Calculated properties

1. Zr8N7 in No. 12, neutral N self-interstitial, Zr-rich limit, 30-atom supercell: OFR2 (remark: doubtful: it includes the strain energy of another functional's geometry) formation energy E_f 0.7 eV
2. Cs2FeNiC6N6 in No. 225, neutral vacancy on the Cs sublattice, relative to the pure elements, supercell of 32 atoms: DFT-PBEsol formation energy E_f 4.0 eV
3. IrRh3 in No. 47, neutral Rh on the Ir site, Ir-rich limit, 32-atom supercell: DFT-HSE06 (remark: doubtful: it includes the strain energy of another functional's geometry) formation energy E_f 0.1 eV
4. V2Pd in No. 227, neutral vacancy on the vanadium sublattice, Pd-rich limit, 24-atom supercell: DFT-HSE06 (remark: doubtful: it includes the strain energy of another functional's geometry) formation energy E_f 0.8 eV
5. Ca2Zn3Ga4Al in No. 115, neutral vacancy on the Ca sublattice, relative to the pure elements, supercell of 40 atoms: DFT-r2SCAN (remark: doubtful) formation energy E_f 3.0 eV
6. Mg2CdZn2Se5 in I-4m2, neutral Cd-on-Zn antisite, 30-atom cell, from the pure elements: DFT-r2SCAN formation energy E_f 0.1 eV
7. AgRhF5 in No. 15, neutral vacancy on the F sublattice (site 2 of 3), relative to the pure elements, supercell of 28 atoms: optPBE-vdW (remark: doubtful: it includes the strain energy of another functional's geometry) formation energy E_f 2.6 eV
8. Tl2WCl4Br2 in No. 12, neutral Cl on the Br site, relative to the pure elements, supercell of 36 atoms: DFT (LDA) (remark: doubtful: it includes the strain energy of another functional's geometry) formation energy E_f -0.2 eV
9. Ni2AuInSb in No. 156, neutral Ni self-interstitial, relative to the pure elements, supercell of 45 atoms: DFT-HSE06 (remark: doubtful: it includes the strain energy of another functional's geometry) formation energy E_f -0.2 eV
10. ScBiTe3, neutral vacancy on the Sc sublattice in a sheet, relative to the pure elements, supercell of 35 atoms: WC (remark: doubtful: it includes the strain energy of another functional's geometry) formation energy E_f 5.3 eV
11. CoNi7 in No. 187, neutral C interstitial, Ni-rich limit, 24-atom supercell: DFT-r2SCAN formation energy E_f 1.0 eV
12. Ca2Zn4InGa3 in P-4m2, neutral Zn vacancy (site 1 of 3), 30-atom cell, from the pure elements: DFT-HSE06 (remark: doubtful: it includes the strain energy of another functional's geometry) formation energy E_f 1.4 eV